## ScGa(BO3)2 (R-3)
DFT-r2SCAN results
total magnetic moment per atom: 0.0 μB/atom

## Mg2BiN (Cmcm)
DFT-r2SCAN results
total magnetic moment per atom: 0.0 μB/atom

## SrNiN (Pnma)
DFT-r2SCAN results
remark: the magnetic order is undecided
total magnetic moment per atom: 0.1 μB/atom

## BeCdSn2As4 (I-4)
DFT-r2SCAN results
total magnetic moment per atom: 0.0 μB/atom

## ABW-type CsAlSiO4
DFT-HSE06 results
total magnetic moment per atom: 0.0 μB/atom

## Li5AsS4Br2 (Amm2)
r2SCAN+rVV10 results
total magnetic moment per atom: 0.0 μB/atom

## Hf2CP (P63/mmc)
DFT-r2SCAN results
total magnetic moment per atom: 0.0 μB/atom

## Y2Te (I4/mmm)
r2SCAN+rVV10 results
remark: the magnetic order is undecided
total magnetic moment per atom: 0.0 μB/atom